Simulation summary

r2SCAN gives a neutral thallium-on-francium antisite defect in francium thallium chloride (FrTl2Cl3) (I4/mmm) (30-atom supercell, elemental reference states) an E_form of 1.81 eV.
HSE06 gives a neutral tungsten vacancy defect (site 3 of 3) in V2W3CN4 (P3m1) (40-atom supercell, elemental reference states) (remark: doubtful: it includes the strain energy of another functional's geometry) an E_form of -1.98 eV.
HSE06 gives a neutral Cd-on-Sn antisite in Cd3ZnSn2O8 (Imm2) (28-atom cell, from the pure elements) (remark: doubtful: it includes the strain energy of another functional's geometry) an E_form of 5.89 eV.
PET-OMat-S (machine-learned potential) predicts that a neutral Ag vacancy (site 1 of 5) in MgAg12Sn3 (P4/mmm) (32-atom cell, from the pure elements) has an E_form of 0.90 eV.
HSE06 predicts that a neutral scandium-on-indium antisite defect (site 1 of 2) in scandium indium gallium nitride (ScInGaN3) (C2) (36-atom supercell, elemental reference states) (remark: doubtful: it includes the strain energy of another functional's geometry) has an E_form of -4.68 eV.
MACE-MPA-0 (machine-learned potential) predicts that a neutral La vacancy in La3CrAlS7 (P63) (24-atom cell, from the pure elements) has an E_form of 5.02 eV.
r2SCAN gives a neutral nitrogen-on-carbon antisite defect in HfTi4C2N3 (C2/m) (30-atom supercell, elemental reference states) an E_form of -1.58 eV.
PBEsol gives a neutral iridium-on-zinc antisite defect (14-fold site) in Y-Ir-Zn compound Y5IrZn4 (P4/mmm) (40-atom supercell, elemental reference states) an E_form of -0.98 eV.
PBEsol predicts that a neutral molybdenum vacancy defect (site 4 of 6) in Zr-Ta-Mo compound ZrTaMo14 (Cmmm) (32-atom supercell, elemental reference states) has an E_form of 3.30 eV.
PBEsol predicts that a neutral molybdenum vacancy defect (site 4 of 4) in Nb-Mo compound Nb2Mo3 (P4/mmm) (molybdenum-rich, 40 atoms/cell) has an E_form of 3.20 eV.
HSE06 predicts that a neutral fluorine vacancy defect (site 5 of 5) in palladium fluoride (Pd2F5) (P-1) (fluorine-rich, 28 atoms/cell) (remark: doubtful: it includes the strain energy of another functional's geometry) has an E_form of 1.67 eV.
optB86b-vdW predicts that a neutral bismuth vacancy defect in Zr-Ru-Bi compound Zr6RuBi2 (P31m) (27-atom supercell, elemental reference states) (remark: doubtful: it includes the strain energy of another functional's geometry) has an E_form of 3.55 eV.